Simulation summary

formula, space group, case, method, remark, result
uncovered (110) face of molybdenum, -, "C atom (bonded to H and 2 C, and to Mo of the surface; C-C 1.43 to 1.46 Å, C-surface Mo 2.21 Å; one of 2 alike) of intact adsorbed benzaldehyde, adsorbate coverage of 0.89 per nm²", PBEsol ΔSCF on r²SCAN+rVV10 geometries, not checked against measurements, "core-level C 1s binding-energy shift (relative to C bonded to H and 2 C in gaseous benzaldehyde, 1.38 and 1.39 Å from its heavy neighbours, after adding the adsorbate-free surface's work function) -1.97 eV"
3C-SiC (F-43m) with Ge on 3.12% of the C sites (1.5×10²¹ cm⁻³), -, "periodic array of neutral dopants, at the undoped r2SCAN lattice, no spin-orbit coupling", LAK on r²SCAN geometries, not checked against measurements; the valence band edge is ill-defined, theoretical mean energy of the Ge p level in the gap (above the valence band edge) 0.14 eV; theoretical bottom of the Ge p level in the gap (above the valence band edge) -0.15 eV; theoretical top of the Ge p level in the gap (above the valence band edge) 0.43 eV; electron occupancy of the Ge p-derived defect level in the gap 100 %; share on Ge of the Ge p level in the gap 27 %
amorphous WO3 with 4.1 OH per nm² (a model of tungsten's native oxide), -, "reaction [C2H3O2]* + Ru(EtCp)2 → EtCp* + [C2H3O2]Ru(EtCp) (Ru(EtCp)2 = bis(ethylcyclopentadienyl)ruthenium) at a full inhibitor layer of acetic acid (bound by AcOH + OH* → C2H3O2* + H2O; 3.4 per nm²), less one molecule per cell,, 1.46 nm² cell", r²SCAN+rVV10, "not checked against measurements; may be too low, as electrons probably enter the slab's coarsely sampled conduction band; one patch of a glass that a learned potential made", net reaction energy with reactants and products at infinite separation 2.94 eV
Pt, #225, "glide on (111) with slip vector 1/6[112̄], 3% compressive strain normal to the plane, including the work done against the constant normal stress", PBEsol on r²SCAN geometries, not checked against measurements, "unstable stacking fault energy γ_usf with relaxation only normal to the slip plane 449 mJ/m²; γ-surface energy at the full slip vector, atoms relaxed only perpendicular to the slip plane 408 mJ/m²"
amorphous In-Ga-Zn oxide (In:Ga:Zn = 1:3:2), -, "O atom (neighbours Ga at 1.85 Å (which has 4 O), Zn at 1.90 Å (4 O), Ga at 2.09 Å (5 O); 3.48 Å from the defect) at an O vacancy (charge +2; the missing O was bonded to 3 Ga; nearest metals Ga at 1.7 Å, Ga at 1.9 Å, Zn at 3.1 Å, Zn at 3.3 Å and Ga at 3.4 Å)", r²SCAN with half a core hole, such values missed their lab check; a learned potential made the glass; includes a lasting rearrangement of the glass, O K-edge absorption onset shift relative to the same atom without the defect -0.63 eV; O K-edge XAS centroid shift vs. the same atom in the defect-free structure 0.23 eV
a-InGaZnO₄ (cooled at 270 K/ps) with interstitial H, -, "number of atoms: 168, sample index: 5", r²SCAN + transition-state theory, "a learned potential made the glass; the activation energy is too high, to judge by measurements", "Arrhenius activation energy of the defect diffusivity (q = +1, 100–400 °C) 0.98 eV; log₁₀(D₀ / cm² s⁻¹) for charge state +1, 100–400 °C -1.9"
Hf₀.₅Zr₀.₅O₂:Sr (6.25 cat%) in the monoclinic P21/c phase with compensating V_O on 3.12% of sites, -, "film constrained in plane to the (001) net of the polar phase, biaxially strained by 0%, own lowest-energy orientation, alloy modeled by one Hf₁₅Zr₁₅Sr₂O₆₂ SQS", r²SCAN+rVV10, -, mean qB(Sr) 1.60 e; mean qB(Hf) 2.71 e; mean qB(Zr) 2.67 e; mean qB(O) -1.35 e
CuAl₂, #140, antimony replacing aluminum (SbAl), PBEsol, not checked against measurements, "formation energy above that of the most favorable Sb site, at the Cu-rich extreme where the formation energy of a native defect falls to zero 0.00 eV; formation energy above that of the most favorable Sb site, at the Al-rich extreme where the formation energy of a native defect falls to zero 0.00 eV; defect formation energy relative to the lowest-energy Sb site, with chemical potentials halfway between their extremes 0.00 eV"
gas-phase reaction Nb(NMe2)5 + H2 → NbH(NMe2)4 + HNMe2, -, -, ωB97M-V//PBE0-D3(BJ), not checked against measurements, reaction enthalpy at 298 K 48.2 kJ/mol; reaction Gibbs free energy at 298 K and 1 bar 22 kJ/mol; reaction Gibbs free energy at 500 K and 1 bar 6 kJ/mol; reaction Gibbs free energy at 700 K and 1 bar -8 kJ/mol
gas-phase reaction SiMe3(NHiPr) → SiMe3(NH2) + propene, -, -, CCSD(T)//PBE0-D3(BJ), not checked against measurements, reaction enthalpy at 298 K 64.4 kJ/mol
NiCl₂(101̄4) with one added NiCl₂ unit, -, "reaction Ni* + 2 Cl* + CH4(g) → NiCl(CH3)(g) + HCl(g) at the added Ni atom (originally bonded to 4 Cl), periodic surface cell, 1.44 nm² in area", HSE06-D3(BJ)//r²SCAN+rVV10, r2SCAN+rVV10 missed its lab check on which materials etch, ΔE_rxn per atom removed (overall reaction) 3.27 eV
Os, #194, "unsupported (0001) film with a thickness of 1.08 nm, made, 5-layer slab at 300 K, current in the [11̄00] direction", PBEsol + non-self-consistent spin-orbit coupling on rescaled r²SCAN geometries, not checked against measurements, "width-normalised Sharvin conductance GSh/W 20.9 G₀/nm; Sharvin conductance per unit cross section GSh/A 1.51 ×10¹⁵ S/m²; ballistic conductance per unit area relative to bulk 1.38; conductivity ratio σ/σ_bulk assuming equal, constant relaxation times 1.05"
bulk Cu, Fm-3m, "etch reaction Cu(s) + H(Me2amd)(g) → Cu(Me2amd)(g) + 0.5 H2(g) (Me2amd = N,N'-dimethylacetamidinate)", RPBE//r²SCAN+rVV10, only r2SCAN+rVV10 has a lab check's verdict, ΔE_rxn per atom removed (overall reaction) 2.63 eV
BN/Al₃Sc(111) with mixed Al/Sc termination, -, -, rev-vdW-DF2, -, "d(B_ads–Al_surf), shortest 2.02 Å; d(B_ads–Sc_surf), shortest 2.83 Å; d(N_ads–Al_surf), shortest 1.94 Å; d(N_ads–Sc_surf), shortest 2.16 Å; intra-adsorbate B–N bond length 1.39 Å"
gaseous MoCpCl(CO), -, name: carbonylchloro(cyclopentadienyl)molybdenum, B2GP-PLYP-D3(BJ)//ωB97X-D3(BJ), not checked against measurements; a ground state's spin is unsure, adiabatic ionization energy 6.85 eV
V_O near the Al₂O₃/Al₀.₂₅Ga₀.₇₅N(0001) interface, -, "0.8 Å into amorphous Al₂O₃ from interface 1, Ga face (0001) of Al₀.₂₅Ga₀.₇₅N against Al₂O₃, site bonded to 2 Al + 1 Ga", HSE06, one site in one model; a metastable level; a nearby site is lower; a lower state of another sort isn't counted; a lower structure may be missing; this method missed its lab check, "thermodynamic charge-state transition energy (+2/+1) from the valence band top of Al₀.₂₅Ga₀.₇₅N 2.42 eV; conduction band minimum of Al₀.₂₅Ga₀.₇₅N minus the (+2/+1) charge transition level 1.29 eV; Et − Ev (+2/+1), a-Al₂O₃ 2.71 eV; EC − Et (+2/+1, a-Al₂O₃) 2.73 eV"
"hydroxylated α-cristobalite SiO₂(101) (4.9 OH/nm², single silanols)", -, "etch step (*O)2HfF2 + H2O(g) → (*O)HfF2(OH) + *OH (H2O breaking the Hf-O back bond; once the site has reacted with 1 HF; Hf in place of the reacting Si atom; the site also has a dative bond to *OH), simulation box with 1.63 nm² in-plane area", r²SCAN+rVV10, -, "highest occupied level of the slab relative to the vacuum level before reaction -8.31 eV; slab conduction band minimum (CBM) including surface states, relative to vacuum, before reaction -1.82 eV; change in the slab's outward dipole per simulation cell from the unreacted surface to the products before desorption 0.41 e Å"
bare RuAl(110) surface, -, "surface Al atom (bonded to 6 Ru and 4 Al, and to I of the adsorbate; level with the adsorbate-free surface's top heavy atom) beside reacted SiH2I2 (split into SiH (on Ru), H (on Ru), I (on Ru) and I (on Al and Ru)), adsorbate coverage of 1.00 per nm²", RPBE ΔSCF on r²SCAN+rVV10 geometries, "its lab check passed, but had no case like this; its calibration, in a metal, may not carry over; other products may be lower", Al 2p3/2 core-electron binding energy (CEBE) from EF on a scale anchored to one measured line 72.42 eV
interface between SiO₂ and Si(001) in model 3, -, "Si dangling bond (backed by three Si, a model of the Pb1 centre) with added F near the interface, z = 1.1 Å into Si, with z = 0 at interface 1", HSE06, "one site in one model; the site was built around H, so may be tight; a lower structure may be missing; not checked against measurements", "E_bind (EF at Si VBM, relative to interstitial F at 8.1 Å depth in Si, positive = bound) 1.92 eV; energy required to move the bound F to an interstitial site 8.1 Å into the Si when the Fermi level lies at mid-gap of Si 2.60 eV; binding energy relative to interstitial F at a depth of 8.1 Å in the Si (positive if bound) with the Fermi level at the Si conduction band minimum 2.68 eV"
2×1-reconstructed clean Si(001), -, "reaction Ge (second layer) + Si (top layer) → Ge (top layer) + Si (second layer) (direct exchange between the top two layers; the two bonded atoms swap places directly, with no adatom or vacancy to help), slab model with a 2.36 nm² lateral cell", transition-state theory on RPBE//r²SCAN+rVV10, not checked against measurements; a bare dimer is flat rather than buckled in some state, "log10 of the rate coefficient for crossing the barrier, in s⁻¹, at 400 °C 3.1; log10 of the rate coefficient for crossing the barrier, in s⁻¹, at 600 °C 5.4; log10 of the rate coefficient for crossing the barrier, in s⁻¹, at 800 °C 6.9; log10 of the rate coefficient for crossing the barrier, in s⁻¹, at 1000 °C 7.9"
single MoS₂ sheet, -, "one impact of a neutral 15 eV Ar atom, incident along the normal, on a line that passes 1.44 Å from S at the top and 1.89 Å from S at the top, slab at 0 K, at the moment of the greatest force on the projectile", r²SCAN molecular dynamics, "one trajectory, not a mean", "force felt by the impacting particle 12.5 eV/Å; instantaneous distance of the projectile from the nearest sulfur atom 2.01 Å; depth of the incident particle beneath the highest host atom (negative when above) -1.00 Å; E_kin,proj 5.85 eV"
TiC, Fm-3m, "B trapped at a vacancy of C, B next to 6 Ti, including the vacancy's formation, B taken from α-rhombohedral B, removed C referred to the pure element", RPBE on rescaled r²SCAN geometries, not checked against measurements, heat of solution without zero-point correction 1.13 eV
"surface-bound CH₃CHCH on PtSi (011) in the b < a < c axis setting, Si-terminated", -, -, optB88-vdW//rev-vdW-DF2, the same calculation in rev-vdW-DF2 missed its lab check, formation energy referenced to gas-phase CH₄ and H₂ 1.93 eV
amorphous HfO₂ with 6.7×10¹⁴ OH/cm², -, "tetrakis(dimethylamido)hafnium adsorbed on a full inhibitor layer of butylamine (bound by BuNH2 + OH* → C4H10N* + H2O; 4.2 per nm²), less one molecule per cell,, 1.19 nm² of surface per supercell", transition-state theory on ωB97M-V//r²SCAN+rVV10, "not checked against measurements; one patch of a glass that a learned potential made; the adsorbed precursor has a lower state, perhaps behind a barrier; with estimated vibrations", Arrhenius activation energy of molecular desorption at 250 °C 0.85 eV; log10 of the molecular desorption rate constant in s⁻¹ at 150 °C 8.9; log10 of the molecular desorption rate constant in s⁻¹ at 250 °C 10.9; log10 of the molecular desorption rate constant in s⁻¹ at 350 °C 12.2